Computed values

crystal  symmetry  case  method  remark  result
CF4 adsorbed on Mo(110)  -  -  r2SCAN+rVV10//rev-vdW-DF2  the same calculation in rev-vdW-DF2 missed its lab check on binding energies  harmonic free energy of adsorption at 10 Pa and 200 °C 0.84 eV; harmonic free energy of adsorption at 10 Pa and 300 °C 1.04 eV; harmonic free energy of adsorption at 10 Pa and 400 °C 1.24 eV
electron-impact ion-pair formation from gas-phase InH2(OH2) producing InH2⁻ and H2O⁺  -  -  PBE0-D3(BJ)//ωB97X-D3(BJ)  not checked against measurements  Eth (thermochemical, 0 K) 11.42 eV
gas-phase dissociative ionization e⁻ + MoCp(allyl) → Mo(allyl) + Cp⁺ + 2 e⁻  -  -  ωB97M-V//ωB97X-D3(BJ)  not checked against measurements; a ground state's spin is unsure  Eth (thermochemical, 0 K) 12.68 eV
non-crystalline In–Ga–Zn oxide with [In]:[Ga]:[Zn] = 2:1:3  -  O atom (bonded to 1 In and 2 Zn; 3.30 Å from the defect) at an O vacancy holding one H (charge +1; as H on metal; the missing O was bonded to 1 In, 2 Ga and 1 Zn; nearest metals Ga at 1.8 Å, Zn at 2.0 Å, Ga at 2.3 Å, In at 2.6 Å and In at 3.3 Å)  DFT (r2SCAN)  such values missed their lab check; a learned potential made the glass  C_Q(¹⁷O) 5.47 MHz; asymmetry parameter η of the electric field gradient tensor 0.31
silicon (100)-(2×1) with a single hydrogen on each dimer atom  -  etch step H2O2(g) → H2O (near the surface, with no covalent bond to it) + O (on the site's own Si and its neighbour Si), with the surface's Si-Si (the named bond) parted (the first reaction of H2O2 near the Si-Si dimer bond of (*Si)2(*SiH)Si(OH)), 1.18 nm² surface cell  transition-state theory on rev-vdW-DF2//r2SCAN+rVV10  r2SCAN+rVV10 missed its lab check on barriers; another bond may react more easily  lg(r/s⁻¹) per free surface site at 25 °C, starting from the gas at a pressure of 1 Torr -1.1; lg(r/s⁻¹) per free surface site at 250 °C, starting from the gas at a pressure of 1 Torr 0.0; lg(r/s⁻¹) per free surface site at 600 °C, starting from the gas at a pressure of 1 Torr 0.8; common logarithm of the elementary-step rate constant in s⁻¹ at 25 °C, referenced to the adsorbed state 3.9; common logarithm of the elementary-step rate constant in s⁻¹ at 250 °C, referenced to the adsorbed state 7.3; common logarithm of the elementary-step rate constant in s⁻¹ at 600 °C, referenced to the adsorbed state 9.1
wz-AlN with a cation-site Nd concentration of 8.33%  -  fully relaxed, single Al44Nd4N48 SQS, single domain  r2SCAN+rVV10  this method missed its lab check  piezoelectric coefficient d33 6.2 pm/V; piezoelectric coefficient d31 -2.7 pm/V; piezoelectric coefficient d15 -3.8 pm/V; thin-film piezoelectric coefficient d33,f along c, substrate-clamped 4.47 pm/V
Al2Y  Fd-3m  anti-site disordering, LRO parameter 0.01, ordered = 1, random = 0  DFT-PBEsol  the lattice partly rebuilt itself on relaxing; a cell changed shape, which a film might not allow  rms displacement u_rms of atoms from their lattice sites 1.4 Å; largest principal strain against the perfect crystal at equal volume (in any cell, uncertain by up to 2 points) 4.1 %
Si vacancy defect near the (001) Si/Si4O5N2 interface  -  5.0 Å from interface 2 into the Si, bonded to 4 Si atoms  DFT (r2SCAN)  one site in one model; shallow levels aren't counted; the defect moves or rebonds away from this site; a nearby site is lower; a lower state of another sort isn't counted  equilibrium trap charge state with EF at Ev of Si 0.00 e; defect charge state with the Fermi level at the Si conduction band edge -1 e
amorphous In-Ga-Zn oxide (In:Ga:Zn = 4:2:3)  -  In atom (neighbours O at 2.09, 2.11, 2.15, 2.17 and 2.23 Å; nearest metal Ga at 3.09 Å; 3.63 Å from the defect) at interstitial H (charge 0; as H on metal; nearest metals Zn at 1.7 Å, In at 2.4 Å, Zn at 3.0 Å, In at 3.2 Å and Zn at 3.2 Å)  LAK on r2SCAN geometries  a learned potential made the glass; the structure isn't a minimum in HSE06; the isotropic part lacks core polarization; this form is never the stable one in HSE06  isotropic ¹¹⁵In HFCC -46.1 MHz; A_min(¹¹⁵In) (hyperfine principal value of smallest magnitude) -43.9 MHz; second-strongest principal hyperfine coupling to the indium-115 nucleus -46.9 MHz; strongest principal hyperfine coupling to the indium-115 nucleus -47.6 MHz
GaF3(01-12) with a single extra GaF3 formula unit  -  reaction Ga* + 3 F* + 3 SiCl4(g) → GaCl3(g) + 3 SiFCl3(g) at the added Ga atom (originally bonded to 6 F), 2.01 nm² surface cell  HSE06-D3(BJ)//r2SCAN+rVV10  r2SCAN+rVV10 missed its lab check on which materials etch  overall energy of reaction per atom etched -0.16 eV
amorphous In-Ga-Zn oxide (In:Ga:Zn = 5:1:6)  -  O atom (bonded to 1 In, 1 Ga and 1 Zn; 3.40 Å from the defect) at an O vacancy (charge +2; the missing O was bonded to 2 In and 2 Zn; nearest metals In at 2.2 Å, Zn at 2.2 Å, Zn at 2.2 Å, In at 2.3 Å and Zn at 3.6 Å)  LAK on r2SCAN geometries  such values missed their lab check; a learned potential made the glass; includes a lasting rearrangement of the glass  C_Q(¹⁷O) 5.92 MHz
5-cation-layer free-standing (110) slab of α-PbO2-structured GeO2 (Pbcn)  -  indices defined for lattice constants 4.3, 5.3, 4.8 Å, nothing adsorbed  one-shot HSE06 on r2SCAN+rVV10 orbitals and geometries  not checked against measurements; the k-mesh can miss a band edge  two-surface average ionization energy (IE) 8.86 eV; electron affinity E_vac − EC (avg. of both sides) 5.24 eV; theoretical band-gap energy (counting any surface states) 3.63 eV
non-crystalline In–Ga–Zn oxide with [In]:[Ga]:[Zn] = 4:1:1  -  O atom (bonded to 3 In and 1 Zn; 3.63 Å from the defect) at interstitial H (charge -1; as a hydroxyl; nearest metals In at 2.3 Å, Zn at 2.4 Å, In at 2.5 Å, Zn at 2.5 Å and In at 2.7 Å)  DFT (r2SCAN)  not checked against measurements; a learned potential made the glass; it may ionize in a larger cell; metals trap two of the electrons, and in HSE06 such forms are almost never as stable as charge +1; without the cell's charged background, about 0.2 eV higher per unit of positive charge; with the core hole its sign may differ  initial-state contribution to the O 1s binding energy shift from the average over O atoms in the defect-free film -0.54 eV; initial-state O 1s core-level binding energy shift relative to the same atom in the defect-free structure -0.28 eV
Pbcn ZrO2 (110) slab in vacuum (2 cation layers)  -  indices based on a 5.0 × 5.6 × 5.2 Å unit cell, bare surfaces, symmetry preserved  r2SCAN on r2SCAN+rVV10 geometries  not checked against measurements  bulk energy of the parent phase with respect to monoclinic P21/c bulk 125.9 meV per cation
Si3N4 (trisilicon tetranitride)  P63/m  β-Si3N4 prototype, stretched along [2-1-13] with all other strains free to relax  DFT-PBEsol  the same calculation in r2SCAN missed its lab check; the crystal gives way abruptly  ideal tensile strength (ITS, first local maximum in true stress) 39.5 GPa
bare NiAl(110)  -  surface Ni atom (bonded to H, 6 Al and 4 Ni, and to Al of the adsorbate; 0.1 Å above the adsorbate-free surface's top heavy atom; one of 2 alike) beside intact adsorbed AlH3(NMe3), coverage 1.08 per nm²  r2SCAN+rVV10  -  length of the Ni–H bond 1.54 Å; shortest Ni–Al bond length 2.47 Å; d_max(Ni–Al) 2.58 Å; lower end of the Ni–Ni bond-length range 2.87 Å; max. Ni-Ni bond distance 3.00 Å; Ni–Al bond length to the adsorbate 2.41 Å
initially bare AlN(10-10), after replacing 4.3 N per nm² by 3 F each  -  0.93 nm² surface cell  rev-vdW-DF2//r2SCAN+rVV10  a rebuilt layer, which a real surface needn't reach  surface-modification-induced change in vacuum level relative to the electrostatic potential at the slab center 2.04 eV
product complex (PC) for the ligand exchange AlH(CH3)2(g) + Zn(C2H5)2(g) → AlH(C2H5)(CH3)(g) + Zn(C2H5)(CH3)(g)  -  spin multiplicity 1  r2SCAN-D4//ωB97X-D3(BJ)  not checked against measurements  enthalpy change from the free reactants at 298 K -97.3 kJ/mol
Si0.5Ge0.5(100)-(2×1):H surface (one H per dimer atom)  -  reaction Si-H* + MoO2Cl2 → Si-MoO2Cl* + HCl (ligand exchange on a hydrogen-ended surface), 1.22 nm² surface cell  RPBE//r2SCAN+rVV10  not checked against measurements; one random arrangement of the alloy  transition-state energy relative to the adsorbed state 1.45 eV; energy of the transition state above the separated reactants 1.87 eV; barrier for the back reaction of the adsorbed products 0.75 eV; energetic span δE, max(Ej − Ei) with state j after state i, desorption included 1.87 eV
amorphous SiBCN with 8% H (modelled as Si28B24N54C8H10)  -  one NH3 molecule  transition-state theory on PBE0-D3(BJ) on r2SCAN+rVV10 geometries  not checked against measurements; the glass is a bond-switching model; may hold only below about 10^-8 Pa; for the intact gas, which may also react with the glass; uncertain by an order of magnitude or more; a real film may be far more permeable; in some cells the gas only turns or shifts at the saddle, or the barrier is only a lower bound for its path, or a lower path may be missing, or counted from a lower form of the glass  base-10 logarithm of the dilute-gas permeability P in mol/(m s Pa) at 25 °C, median across 5 cells -25.7
AlSb  F-43m  As on Sb's site, neutral, 1e20 defects/cm³  r2SCAN + T-matrix and Boltzmann transport  this method missed its lab check  kL (T = 200 K) 56.1 W/m-K; kL (T = 400 K) 29.3 W/m-K; kL (T = 600 K) 19.5 W/m-K
monoclinic HfO2  P21/c  Ir on Hf's site, net spin 0 μB at charge +1 and 1 μB at charge 0  HISS  the spin is unsure; a lower electronic state was found; such values missed their lab check  vertical luminescence energy for conduction-band electron capture, initial defect charge +1 3.00 eV; E_abs for electron photoemission to the conduction band from q = 0 (vertical) 6.16 eV
gas-phase dissociative ionization e⁻ + InCl3(py) → InCl3⁺ + pyridine + 2 e⁻  -  py: pyridine  ωB97M-V//ωB97X-D3(BJ)  not checked against measurements  Eth (thermochemical, 0 K) 12.43 eV
α-aluminium oxide  R-3c  aluminum-site germanium, charge -2, spin 1/2, about C3 symmetry, nucleus: O with 4 Al at 1.87 to 1.99 Å, 2.86 Å from the atom with the most spin, mean of 3 alike  hybrid DFT (HSE06)  this charge is never the stable one  principal component of A(¹⁷O) with the smallest absolute value -50.5 MHz; ¹⁷O A-tensor eigenvalue of intermediate magnitude -50.5 MHz; ¹⁷O principal hyperfine coupling constant (largest in magnitude) -66.8 MHz; core-polarisation term of the isotropic ¹⁷O HFCC 3.40 MHz